Calculated properties

Within scalar-relativistic LDA, a neutral Te atom interacting with a neutral I atom in vacuum (pair energy minus the sum of the isolated-atom energies, lowest state found) (remark: not checked against measurements) is found to have an energy relative to the separated atoms at R = 0.8 Å of 780.7 eV, an energy relative to the separated atoms at R = 0.9 Å of 497.8 eV, an energy relative to the separated atoms at R = 1 Å of 319.4 eV, an energy relative to the separated atoms at R = 1.1 Å of 209.2 eV, an energy relative to the separated atoms at R = 1.2 Å of 140.2 eV and an energy relative to the separated atoms at R = 1.3 Å of 95.44 eV.
an isolated pair of neutral Si and Ru atoms (lowest electronic state found, relative to the separate atoms) was studied in scalar-relativistic MP2 (remark: not checked against measurements), where its energy relative to the separated atoms at R = 1.1 Å equals 57.55 eV, its energy relative to the separated atoms at R = 1.2 Å equals 33.54 eV, its energy relative to the separated atoms at R = 1.3 Å equals 18.92 eV, its energy relative to the separated atoms at R = 1.8 Å equals -3.244 eV and its energy relative to the separated atoms at R = 2 Å equals -5.059 eV.
an isolated pair of neutral Ar and Sr atoms (lowest electronic state found, relative to the separate atoms) was studied in scalar-relativistic MP2 (remark: not checked against measurements; less sure, as one determinant describes the pair poorly), where its energy relative to the separated atoms at R = 1.1 Å equals 98.10 eV.
Within scalar-relativistic r²SCAN, a neutral S atom interacting with a neutral La atom in vacuum (pair energy minus the sum of the isolated-atom energies, lowest state found) (remark: not checked against measurements; r2SCAN's free La atom has a configuration that isn't the lowest in CCSD(T)) is found to have an energy relative to the separated atoms at R = 1.6 Å of 9.682 eV, an energy relative to the separated atoms at R = 1.8 Å of 0.156 eV, an energy relative to the separated atoms at R = 2 Å of -4.149 eV and an energy relative to the separated atoms at R = 2.2 Å of -5.790 eV.
Within scalar-relativistic CCSD(T), a neutral O atom interacting with a neutral Ca atom in vacuum (pair energy minus the sum of the isolated-atom energies, lowest state found) (remark: not checked against measurements; less sure, as one determinant describes the pair poorly) is found to have an energy relative to the separated atoms at R = 0.8 Å of 73.55 eV.
Within scalar-relativistic MP2, an isolated pair of neutral C and Os atoms (lowest electronic state found, relative to the separate atoms) (remark: not checked against measurements) is found to have an energy relative to the separated atoms at R = 0.2 Å of 7201.9 eV, an energy relative to the separated atoms at R = 0.25 Å of 4405.2 eV, an energy relative to the separated atoms at R = 0.3 Å of 2876.2 eV, an energy relative to the separated atoms at R = 0.35 Å of 1937.5 eV, an energy relative to the separated atoms at R = 0.4 Å of 1338.0 eV and an energy relative to the separated atoms at R = 0.45 Å of 949.2 eV.
a neutral S atom interacting with a neutral Ba atom in vacuum (pair energy minus the sum of the isolated-atom energies, lowest state found) was studied in scalar-relativistic ωB97M-V (remark: not checked against measurements), where its energy relative to the separated atoms at R = 0.6 Å equals 920.4 eV, its energy relative to the separated atoms at R = 0.7 Å equals 556.0 eV, its energy relative to the separated atoms at R = 0.8 Å equals 358.8 eV, its energy relative to the separated atoms at R = 0.9 Å equals 244.4 eV, its energy relative to the separated atoms at R = 1 Å equals 167.7 eV and its energy relative to the separated atoms at R = 1.1 Å equals 115.4 eV.
a neutral Cu atom interacting with a neutral Xe atom in vacuum (pair energy minus the sum of the isolated-atom energies, lowest state found) was studied in scalar-relativistic PBE0 (remark: not checked against measurements), where its energy relative to the separated atoms at R = 0.7 Å equals 733.2 eV, its energy relative to the separated atoms at R = 0.8 Å equals 443.4 eV, its energy relative to the separated atoms at R = 0.9 Å equals 268.5 eV, its energy relative to the separated atoms at R = 1 Å equals 164.7 eV, its energy relative to the separated atoms at R = 1.1 Å equals 103.3 eV and its energy relative to the separated atoms at R = 1.2 Å equals 66.12 eV.